Simulation summary

1. (101) surface of α-cristobalite SiO2 with 4.9 Q³ silanols/nm², band of the O-H stretch of OH bonded to Si (the higher in wavenumber of 2 such; one mode per cell) at the reacting site before the step O-SiH2I* + H2O → O-SiH2(OH)* + HI (earlier: SiH2I2 binds at O-H and loses I as HI), cell area 1.6 nm²: rev-vdW-DF2 (remark: such values missed their lab check in r2SCAN+rVV10) harmonic wavenumber 3708 cm-1
2. reaction (Cp)* → CHCHCHCHCH* on Si-terminated C49-TiSi2(021) (axes a < c < b): rev-vdW-DF2 (remark: this method missed its lab check) activation barrier from the adsorbed reactant 0.87 eV